Calculated properties

Mg2SnGeO6 (No. 146); B1WC (remark: doubtful: it includes the strain energy of another functional's geometry); alloy formation enthalpy from the R-3 parent compounds MgGeO3 and MgSnO3 11.75 meV atom⁻¹